First-principles data

oxygen diffusion step around site 10 (Si–O–Si = 134° and 118°) of (001)Si/SiO2 interface model A at a strain of +7.0%, following CH2–Si(IV)–CH2 with both CH2 units on O sites by HSE06 (CP2K, on relaxed structures, auxiliary basis: admm-tz2p) => total-energy change for the migration step -0.410 eV
O hopping along O-Si⁴⁺-O in amorphous SiO2, model B (around 32: Si-O-Si 129° and 137°) by HSE06 (VASP, on a learned potential's structure, mesh: 2) => total-energy change for the migration step 0.140 eV
Si jump along O-Si⁴⁺-O around site 19 (Si-O-Si bond angles of 144° and 155°) in Si(001)/SiO2 interface model A strained by +0.7% by HSE06 (VASP, on relaxed structures, arrangements: 3) => total-energy change for the migration step 1.18 eV
S hopping along Si⁴⁺-O-Al(for Si⁴⁺) in amorphous SiO2, model C (across 1: Si-O-Si 109°) at -2.1% strain with charge -1 by hybrid DFT (HSE06) => total-energy change for the migration step 0.130 eV
Ge moving along the O-Si⁴⁺-O linkage at the boundary of SiO2 with (110)-oriented silicon (structure D, around site 25, 141° and 127° Si-O-Si bridges) by hybrid DFT (HSE06) => total-energy change for the migration step 1.21 eV
B hopping along Si⁰-Ge(for Si²⁺)-O at a Si(001)/SiO2 interface, model A (entry 32: Si-Si 2.36 Å, Si-O-Si 142°) at -5.0% strain by r²SCAN (VASP, relaxed, force limit: 0.08, spin orbit: False) => total-energy change for the migration step -1.70 eV
Cs hop NH (O site) → Si⁴⁺ → O in a-SiO2 (model A, around site 116, Si-O-Si = 154° and 141°) by HSE06 (VASP, on a learned potential's structure) => total-energy change for the migration step 1.34 eV
model C of the Si(110)–SiO2 interface with P hopping along Si³⁺–O–Si³⁺ (bridge 19, θ(Si–O–Si) = 138°) by HSE06 (CP2K, on relaxed structures, arrangements: 2, force limit: 0.015) => total-energy change for the migration step 0.130 eV
Si⁴⁺–O–Si⁴⁺ diffusion path of gallium across site 1 (Si–O–Si = 119°) in a-SiO2 structure A by hybrid DFT (HSE06) => total-energy change for the migration step -0.270 eV
boron migrating through the Si⁰-Si³⁺-O linkage (entry 1, Si-Si distance 2.34 Å, Si-O-Si bond angle 115°) in model E of the SiO2/Si(110) interface with total charge +1 and -3.0% applied strain by hybrid DFT (HSE06) => total-energy change for the migration step -0.540 eV, activation energy for migration 1.24 eV
silicon jump along the NH-Si⁴⁺-O linkage in model A of the interface between (001) silicon and SiO2 (NH in place of one oxygen atom, around site 28, Si-O-Si bond angles of 148° and 148°) by PET-MAD (a learned potential) => total-energy change for the migration step -0.730 eV, activation energy for migration 0.62 eV